| crystal | space group | system | theory | density of states within about 0.4 eV of the Fermi energy [states/eV per atom] |
|---|---|---|---|---|
| Sn4S3Se2Te3 | P3m1 | neutral S-on-Sn antisite (site 1 of 4), 36-atom cell | vdW-DF | 0.217 |
| SnCuAg₂Se₄ | I-4, No. 82 | - | rev-vdW-DF2 | 0.539 |